Calculated properties

We ran r²SCAN+rVV10 on orthorhombic TeSeO4 (Pmc2_1) and found that its net spin moment is 0.00 μ_B/atom.